{"compound": "the gas-phase dissociative ionization e⁻ + Si(iBu)Cl3 → Si(iBu)Cl2⁺ + Cl + 2 e⁻", "method": "PBE0-D3(BJ)//ωB97X-D3(BJ)", "remark": "not checked against measurements", "thermochemical threshold E_th(0 K) [eV]": 11.61}
{"compound": "gas-phase dissociative attachment (e + Fe(CO)4(PH3) → CO + Fe(CO)3(PH3)⁻)", "method": "r2SCAN-D4//ωB97X-D3(BJ)", "remark": "not checked against measurements", "thermochemical threshold E_th(0 K) [eV]": -0.07}
{"compound": "Cl⁻ + SiClBrI⁺ ion-pair channel of gas-phase SiCl2BrI under electron impact", "method": "r2SCAN-D4//ωB97X-D3(BJ)", "remark": "not checked against measurements", "thermochemical threshold E_th(0 K) [eV]": 8.40}
{"compound": "gas-phase dissociative electron attachment e⁻ + AsH2(OMe) → AsH(OMe)⁻ + H", "method": "ωB97M-V//ωB97X-D3(BJ)", "remark": "not checked against measurements", "thermochemical threshold E_th(0 K) [eV]": 1.93}
{"compound": "gas-phase dissociative electron attachment e⁻ + C2F5CH=CH2 → C2F5 + C2H3⁻", "system": "parent molecule: 3,3,4,4,4-pentafluoro-1-butene", "method": "PBE0-D3(BJ)//ωB97X-D3(BJ)", "remark": "not checked against measurements", "thermochemical threshold E_th(0 K) [eV]": 3.83}
{"compound": "the gas-phase ion-pair formation e⁻ + BBr3(thf) → BBr2(thf)⁺ + Br⁻ + e⁻", "system": "thf: tetrahydrofuran", "method": "r2SCAN-D4//ωB97X-D3(BJ)", "remark": "not checked against measurements", "thermochemical threshold E_th(0 K) [eV]": 5.76}
{"compound": "gas-phase dissociative ionization e⁻ + HfCpBr → HfCp + Br⁺ + 2 e⁻", "method": "ωB97M-V//ωB97X-D3(BJ)", "remark": "not checked against measurements; a ground state's spin is unsure; spin-contaminated", "thermochemical threshold E_th(0 K) [eV]": 16.46}
{"compound": "gas-phase dissociative electron attachment e⁻ + ZnMe(nPr) → Zn(nPr) + CH3⁻", "method": "PBE0-D3(BJ)//ωB97X-D3(BJ)", "remark": "not checked against measurements", "thermochemical threshold E_th(0 K) [eV]": 3.04}